DFT results

Q: What does PET-OMAD-S (machine-learned potential) give for orthorhombic hafnium zirconium nitride Hf<sub>3</sub>Zr<sub>2</sub>N<sub>5</sub> (space group Immm) ((100) biaxial strain, ε = -2%)?
A: The strain energy is 14.71 meV/atom and the mean in-plane stress (negative in compression) is -10.39 GPa.